Within EAM (force field), Co3Ni8 (space group C2/m) is found to have a shear modulus (VRH average) of 91.13 GPa, a modulus of elasticity (Hill average) of 235.8 GPa, a Hill-averaged Poisson ratio of 0.293, a longitudinal wave speed c_L in a polycrystal of 6.083 km s⁻¹, a transverse elastic wave velocity in the polycrystal of 3.288 km s⁻¹ and an elastic Debye temperature θ_D of 483.0 K.
Within r2SCAN+D3(BJ), Al2B3As3Sb2 (space group Imm2) is found to have a computed E_gap of 0.00 eV.
Within LAK, YHOS (space group P21/m) (remark: doubtful: it includes the strain energy of another functional's geometry) is found to have an E_f of -2.33 eV per atom.
Within optB86b-vdW, L12 TaCo3 (space group Pm-3m) is found to have an electronic density of states near the Fermi level (within about 0.4 eV) of 1.062 states/eV per atom.
The (11-20) surface of LaFeSi2 (space group R-3m) (7.8 Å film) was studied in PBEsol (remark: doubtful), where its magnetic moment per atom equals 0.18 μ_B/atom.
VNiGa (space group I4mm) was studied in PBEsol, where its E_f equals -0.30 eV per atom.
Ga3BN3P (space group P3m1) was studied in PBEsol, where its volume equals 11.5 Å³/atom.
A neutral Pb vacancy in CsPb2F5 (space group I4/mmm) (32-atom cell, from the pure elements) was studied in r2SCAN+rVV10, where its ΔE_f equals 4.49 eV.
Within HSE06, Pd substituting for In in YInO3 (space group P63cm) (1 in 6) is found to have a substitution energy E_sub of 4.02 eV.
Within mBEEF, La at the Zr position (site 2 of 2) in ZrSnS3Se (space group P3m1) (1 in 6) (remark: doubtful) is found to have a net spin magnetisation per cell of 0.375 Bohr magnetons and a highest spin moment of any atom of 0.081 Bohr magnetons.
Within HSE06, the (100) Mg5In surface (space group Amm2) (9.7 Å film) (remark: doubtful) is found to have an electronic density of states near the Fermi level (within about 0.2 eV) of 0.379 states/eV per atom.
Sn substituting for Ta in TaRh (space group P4/nmm) (1 in 16) was studied in HSE06 (remark: doubtful: it includes the strain energy of another functional's geometry), where its substitution energy E_sub equals 0.95 eV.